Computed values

Na<sub>5</sub>InCl<sub>8</sub> (Cmmm, #65) | r2SCAN+rVV10 shifted to the HSE06 gap | refractive index at 589 nm (along a): 1.65 | refractive index at 589 nm (along b): 1.65 | refractive index at 589 nm (along c): 1.66